Within a fit to the RPA's screening (on r2SCAN's bands), orthorhombic calcium peroxide (Pnma, orthorhombic) is found to have an inverse range of the screening of 1.43 Å⁻¹.
rhombohedral S6SbSc3 (R3, rhombohedral) was studied in r2SCAN+rVV10, where its volume equals 21.9 Å³/atom.
In experiments on FeMn2O4 (spinel), the saturation moment per atom is 0.221 μB. Within r2SCAN+U, inverse spinel FeMn2O4 (Imma, orthorhombic) is found to have a largest atomic moment of 3.95 μB, a magnetisation of 0.00 T and a lead of parallel spins over the best other order of -109 meV per magnetic atom.
GaGeTe (P-3m1) was studied in r2SCAN+rVV10, where its volume equals 27.7 Å³/atom.
triclinic dibromogermane (P1, triclinic) was studied in r2SCAN+D4, where its magnetic moment equals 0.00 μB/atom.
orthorhombic NaPb2Se3 (Immm, orthorhombic) was studied in r²SCAN, where its energy above competing phases equals 35 meV/atom and its states at Fermi level equals 0.58 per eV per atom.
orthorhombic CaFeOSe (Pnma, orthorhombic) was studied in r²SCAN, where its formation energy equals -1.83 eV/atom.
tetragonal CoCu2O2Se2Sr2 (I4/mmm, tetragonal) was studied in r2SCAN linear response, where its magnon bandwidth by linear response equals 58 meV, its Curie-Weiss temperature by linear response equals -205 K and its magnon speed by linear response equals 23.6 km/s.
Within r²SCAN, rhombohedral CdHgPb2Sr4 (R-3m, rhombohedral) is found to have a formation energy of -0.66 eV/atom.
Within r²SCAN, orthorhombic CaRhY (Pnma, orthorhombic) is found to have a formation energy of -0.53 eV/atom.
Within r²SCAN, ScZr2P3 (P-3m1) is found to have a magnetic moment of 0.00 μB/atom.
Within r²SCAN, orthorhombic Cs2MgSi4 (I222, orthorhombic) is found to have a volume of 42.0 Å³/atom.
orthorhombic LaNa4PtSi3 (Pmmn, orthorhombic) was studied in r²SCAN, where its density equals 3.53 g/cm³, its energy above competing phases equals 36 meV/atom, its cohesive energy equals 3.57 eV/atom and its states at Fermi level equals 0.39 per eV per atom.
Within PBEsol+DMFT at 600 K with a fixed double counting, paramagnetic, Co2TeSe (P-6m2) (double counting: fixed, kelvin: 600) is found to have a paramagnet's gap by DMFT of 0.0 eV, a mass enhancement by DMFT of 2.8, an electronic heat capacity coefficient γ by DMFT, per formula unit of 27.5 mJ/(mol K²), a paramagnet's largest lasting local moment along one axis by DMFT of 0.9 μB and a largest instantaneous local moment along one axis by DMFT of 1.58 μB.
trigonal BaO8P2Zr (P-3m1, trigonal) was studied in r²SCAN, where its density equals 3.82 g/cm³, its energy above competing phases equals 7 meV/atom and its cohesive energy equals 6.17 eV/atom.
tetragonal Nb2O6V (P4_2/mnm, tetragonal) was studied in r2SCAN+rVV10, where its density equals 5.41 g/cm³, its energy above competing phases equals -12 meV/atom and its cohesive energy equals 6.82 eV/atom.
TiOsZnSn (F-43m) was studied in HSE06, where its calculated band gap equals 0.33 eV.
tetragonal Al2MoNb4Ta (P-4m2, tetragonal) was studied in r2SCAN+rVV10, where its density equals 8.64 g/cm³, its cohesive energy equals 6.33 eV/atom and its states at Fermi level equals 1.21 per eV per atom.
monoclinic BeLiN (P2_1/c, monoclinic) (gap: HSE06, wavelength: 589, thickness: 500) was studied in r2SCAN+rVV10 with independent particles and HSE06's gap, at 589 nm, where its refractive index at 589 nm, if that lies below the direct gap equals 2.04 and its birefringence at 589 nm, if that lies below the direct gap equals 0.091.
rhombohedral KPbPt3S2 (R-3m, rhombohedral) was studied in r2SCAN+rVV10, where its magnetic moment equals 0.00 μB/atom.
trigonal Ga3MnNi (P3m1, trigonal) was studied in r²SCAN, where its bulk modulus equals 104 GPa.
rhombohedral Br6NaSb (R-3, rhombohedral) was studied in AFQMC on cohesion (against r2SCAN+rVV10), where its correction by AFQMC to the cohesive energy equals -0.05 eV per atom.
Within PBE, tetragonal SSbU (I4/mmm, tetragonal) is found to have a calculated band gap of 0.00 eV.
rhombohedral B2O6SnTi (R-3, rhombohedral) was studied in r²SCAN, where its volume equals 11.1 Å³/atom.